First-principles data

Sr2CaIr in Pnma; DFT (r2SCAN); unscreened plasma energy of free electrons 2.18 eV; least unscreened plasma energy over polarisations 2.09 eV; lowest plasmon 7.70 eV; plasmonic quality −ε1/ε2 at 633 nm 0.03; sunlight absorbed by an opaque piece 49 %; daylight through a 10 nm film 35 %
NiAlF5 in Immm; r2SCAN+U; nearest neighbours (Al–F) 1.75 Å; nearest neighbours (Ni–F) 1.92 Å
NiAlW2O8 in P1; r2SCAN+U; sizes of spin moments (with spin-orbit coupling, Ni) 1.65 μB
ScMg2Au4Al in R-3m; DFT (r2SCAN); bulk modulus 107 GPa
HfVFe in Imma; DFT (r2SCAN); volume 15.3 Å³/atom
Ni2Cu8Au in C2/m; DFT (r2SCAN); interband ε2 (0.5 eV) 57; interband ε2 (0.75 eV) 38; interband ε2 (1 eV) 32; interband ε2 (1.25 eV) 26; interband ε2 (1.5 eV) 21; interband ε2 (2 eV) 15
CaIr2Zn3 in Cmcm; DFT (r2SCAN); reflectance (450 nm) 43 %; reflectance (550 nm) 49 %; reflectance (633 nm) 53 %; reflectance (650 nm) 54 %
Ru2O3F3 in R-3; DFT (r2SCAN); volume 12.5 Å³/atom
AgPdGaO4 in Imma; DFT (r2SCAN); bulk over shear modulus 3.93; longitudinal sound speed 5.60 km/s; transverse sound speed 2.44 km/s; mean sound speed 2.76 km/s; Debye temperature 360 K; minimum lattice thermal conductivity 1.1 W/(m K)
Zr2Ni3Si in R-3m; DFT (r2SCAN); volume 13.9 Å³/atom
La2CoCu3 in Pmm2; DFT (r2SCAN); electrons per atom (filled shells, Cu 3d) 9.7; band centre from the Fermi level (filled shells, Cu 3d) -3.19 eV
EuMg(CO3)2 in R-3; DFT (r2SCAN); other spins edge below the valence band top 4.52 eV; other spins edge above the conduction band bottom 0.14 eV